Q: What does CCSD(T)//ωB97X-D3(BJ) give for the gas-phase dissociative electron attachment e⁻ + Ru(OAc) → Ru⁻ + OAc (remark: not checked against measurements; an atom's spin-orbit lowering may be too small)?
A: The 0 K thermochemical threshold energy is 2.66 eV.

Q: What does LC-ωPBE-D3(BJ)/SMD//B3LYP-D4 give for the cleavage of the Si–Si bond in the Si cluster model SiH2(OH)-SiH2SiH3 by aqueous HF2⁻ (associative attack at 1 molar etchant, with 3 more water molecules included explicitly) (remark: this method missed its lab check)?
A: The Gibbs free energy change from the separated reactants to the product complex at 25 °C is -86.3 kJ/mol.

Q: What does r2SCAN with semicore states give for an O atom (bonded to 1 In, 1 Ga and 1 Zn at 1.83 to 2.19 Å) in amorphous 1:3:2 indium-gallium-zinc oxide (pristine, quenched model 5) (remark: such values missed their lab check; a learned potential made the glass)?
A: The ¹⁷O NMR quadrupolar coupling parameter C_Q is 5.88 MHz.

Q: What does HSE06 hybrid DFT give for the point defect Ag(Al) in alpha-aluminium oxide [R-3c, No. 167]?
A: The ZPL position for electron capture by a center of charge -1 is 4.40 eV, the structural relaxation energy after a defect of charge -1 captures an electron is 1.48 eV, the average phonon energy for electron capture in charge state -1 is 78 meV, the Huang–Rhys factor (lower bound) for electron capture in the -1 charge state is 19.0, the classical activation energy for non-radiative electron capture by a centre of charge -1 is 1.44 eV and the free-to-bound emission peak (radiative electron capture, initial q = -1) is 2.92 eV.

Task: estimate the r2SCAN+rVV10 result for polar orthorhombic (Pca21) Hf0.5Zr0.5O2 with Y on 6.25% of the cation sites and compensating vacancies on 1.56% of the O sites ((001) film at +3% biaxial strain, one quasi-random Hf15Zr15Y2O63 cell, single domain, axis 1 the long one and 3 along the polarization as counted from fluorite).
Answer: frozen-ion piezoelectric constant e33 0.52 C/m², piezoelectric tensor component e33, internal-displacement contribution -2.90 C/m² and clamped-ion elastic stiffness C33 399 GPa

Q: What does HSE06 on r2SCAN geometries give for an O atom (bonded to 4 Zn; 3.90 Å from the defect) at interstitial H (charge -1; as H on metal; nearest metals Zn at 1.7 Å, Zn at 1.9 Å, Ga at 2.4 Å, Ga at 3.2 Å and Zn at 3.3 Å) in gallium zinc oxide (amorphous, 1 Ga per 1 Zn) (remark: such values missed their lab check; a learned potential made the glass; usually not the lowest form at this charge)?
A: The ¹⁷O NMR quadrupolar coupling parameter C_Q is 1.45 MHz.

Q: What does r2SCAN+rVV10 give for the reaction MoCl5 → MoCl4* + Cl* at a full inhibitor layer of 1,2,4-triazole (bound by triazole → C2H3N3*; 2.7 per nm²), less one molecule per cell, on bare tungsten(110) (1.48 nm² periodic slab model) (remark: not checked against measurements)?
A: The E_TS relative to the separated reactants is -6.57 eV, the activation barrier from the adsorbed state is 0.21 eV, the ΔE‡ shift of the TS level by the inhibitor (inhibited − uninhibited, best site on each) is 0.19 eV and the reaction energy with the products still adsorbed, referenced to the separated reactants is -6.62 eV.

Q: What does harmonic transition-state theory on RPBE//rev-vdW-DF2 give for scission of CH2CH* into CH2C* and H* on the (011) face of IrSi terminated by Si (axes b < a < c)?
A: The log10 of the forward rate coefficient in s⁻¹ at 200 °C is -1.0, the log10 of the forward rate coefficient in s⁻¹ at 300 °C is 1.6, the log10 of the forward rate coefficient in s⁻¹ at 400 °C is 3.4 and the log10 of the reverse reaction rate per site in s⁻¹ at unit coverages and 300 °C is 4.2.

Q: What does r2SCAN ΔSCF on r2SCAN+rVV10 geometries give for an O atom (bonded to 2 O) of intact adsorbed O3 on amorphous InGaZnO4 with 6.9 OH per nm² (coverage 0.86 per nm²) (remark: not checked against measurements; one small patch, and a learned potential made the glass; the surface is metastable, as it has a lower form; a bond of the surface opens)?
A: The initial-state part of the O 1s shift (relative to O bonded to 2 O in gaseous O3) is -4.88 eV.

Task: estimate the r2SCAN+rVV10 result for the reaction Hf* + 4 F* + 4 Hhfac(g) → Hf vacancy + Hf(hfac)4(g) + 4 HF(g) at a top Hf atom (originally bonded to 5 F and 1 O) on a-HfO2 with an areal fluorine density of 6.7×10¹⁴ cm⁻² (in-plane supercell area: 1.19 nm2) (remark: this method missed its lab check on which materials etch; one patch of a glass that a learned potential made; the surface is metastable, as it has a lower form).
Answer: overall reaction energy, normalised to the number of atoms removed 3.59 eV

Q: What does r2SCAN+rVV10//rev-vdW-DF2 give for the reaction SiH2Br* → SiH2* + Br* on Si-terminated tetragonal MoSi2(112) (remark: the same calculation in rev-vdW-DF2 missed its lab check)?
A: The transition-state energy relative to the adsorbed reactant is 0.53 eV.

Q: What does r2SCAN+rVV10//rev-vdW-DF2 give for the reaction Mo(C6H6)* → Mo* + C6H6* on Mo/N-terminated β-Mo2N(001) (remark: this method puts whole depositions too far uphill)?
A: The Δ_rE for separately adsorbed species is -0.12 eV.

Task: estimate the DD-PBE0 on r2SCAN+rVV10 cells result for the amorphous phase of Na2Si2O5 (remark: a learned potential made the glass).
Answer: computed HOMO–LUMO gap including tail states 8.00 eV

Task: estimate the scalar-relativistic LDA result for an isolated pair of neutral V and Cr atoms (lowest electronic state found, classical scattering by the repulsive part of the potential, by centre-of-mass energy) (remark: not checked against measurements).
Answer: momentum-transfer cross section at 100 eV 2.71 Å², momentum-transfer cross section at 300 eV 1.74 Å², momentum-transfer cross section at 1000 eV 0.980 Å² and momentum-transfer cross section at 3000 eV 0.487 Å²

Task: estimate the ωB97M-V//r2SCAN+rVV10 result for the reaction O-[C8H11O2Si]* + HfCp(NMe2)3 → O-Hf(C5H5)(NMe2)2* + [C8H11O2Si]NMe2 (HfCp(NMe2)3 = (cyclopentadienyl)tris(dimethylamido)hafnium) at a full inhibitor layer of trimethoxy(phenyl)silane (bound by SiPh(OMe)3 + H* → SiC8H11O2* + CH4O; 2.1 per nm²) on amorphous SiO2 with 4.1 OH per nm² (1.45 nm² cell) (remark: not checked against measurements; one patch of a glass that a learned potential made; the slab has a lower form).
Answer: E_TS relative to the separated reactants 1.34 eV, activation barrier from the adsorbed state 2.21 eV, reaction energy with the products still adsorbed, referenced to the separated reactants 0.22 eV and reaction energy from the separated reactants to the separated products -0.24 eV

Task: estimate the HSE06-D3(BJ)//r2SCAN+rVV10 result for the reaction N-H* + PH2(tBu) → N-PH(tBu)* + H2 (PH2(tBu) = (tert-butyl)phosphine) on amorphous Si3N4 surface with 4.3 NH2 nm⁻² and 4.3 NH nm⁻² (1.16 nm² periodic slab model) (remark: r2SCAN+rVV10 missed its lab check on barriers; its edge-sharing tetrahedra may be unusually reactive; one patch of a glass that a learned potential made; the slab has a lower form).
Answer: activation barrier from the adsorbed state 2.35 eV and E_TS relative to the separated reactants 1.70 eV

Q: What does r2SCAN + SOC + Boltzmann transport with a constant mean free path give for Mg2Ir5B2As [P4/mbm] (r2SCAN structure) (remark: the same calculation in r2SCAN missed its lab check; may not be converged; so anisotropic that a polycrystal's value can lie far from the mean)?
A: The 295 K ordinary Hall coeff. (low field, B along a, − for electrons, + for holes) is 1.85 ×10⁻¹⁰ m³/C, the low-field ordinary Hall coefficient R_H at 295 K for B ∥ c is -3.69 ×10⁻¹⁰ m³/C and the directionally averaged low-field Hall coefficient R_0 at T = 295 K is 0.008 ×10⁻¹⁰ m³/C.

Task: estimate the r2SCAN+rVV10 result for a surface Cu atom (bonded to 9 Cu, and to Ge of the adsorbate; level with the adsorbate-free surface's top heavy atom; one of 3 alike) beside reacted GeH2 (split into Ge (on Cu) and 2 × H (on Cu)) on bare Cu(111) (coverage 1.14 per nm²) (remark: other products may be lower).
Answer: min. Cu-Cu bond distance 2.48 Å, maximum Cu–Cu bond length 2.63 Å and substrate–adsorbate bond distance d(Cu–Ge) 2.36 Å

Task: estimate the ωB97M-V//ωB97X-D3(BJ) result for the gas-phase dissociation SnCl3(NHtBu)⁺ → SnCl2(NHtBu)⁺ + Cl (remark: not checked against measurements; the ion is at best metastable).
Answer: energy of dissociation at 0 K 2.65 eV

Q: What does PBE0-D3(BJ) give for gaseous GaCl3(NHMe2)?
A: The Ga-Cl bond length (central atom to ligand) is 2.151 Å, the Ga-N bond length (central atom to ligand) is 2.049 Å, the intrinsic atomic orbital charge on the central Ga is 0.77 e and the QTAIM charge on the central Ga is 1.66 e.

Q: What does r2SCAN+rVV10 give for the reaction EtOH → C2H5O* + H* (by C-H scission, on the surface's metal atoms; EtOH = ethanol) on TiN(100) (clean surface) (1.16 nm² periodic slab model) (remark: not checked against measurements)?
A: The reaction energy with the products still adsorbed, referenced to the separated reactants is -0.38 eV.

Q: What does r2SCAN-D4//ωB97X-D3(BJ) give for the gas-phase dissociative ionization e⁻ + SiMeCl3 → SiCl3⁺ + CH3 + 2 e⁻ (remark: not checked against measurements)?
A: The 0 K thermochemical threshold energy is 11.65 eV.

Q: What does rev-vdW-DF2 give for the elementary step cyclo[C(CHCH)CHCHCHCHCH]* + O* -> cyclo[C(CHC)CHCHCHCHCH]* + OH* on the Ru(10-15) surface (remark: not checked against measurements)?
A: The Δ_rE for separately adsorbed species is -0.10 eV.

Task: estimate the RPBE result for off-center C on Ni's site in Ni2Al3 [P-3m1] (remark: not checked against measurements).
Answer: ΔE_f relative to the most stable C site (Ni-rich limit set by E_f = 0 for a native defect) 0.32 eV, ΔE_f relative to the most stable C site (Al-rich limit set by E_f = 0 for a native defect) 0.00 eV and formation energy relative to the most stable C site, at the midpoint of the chemical potential range 0.00 eV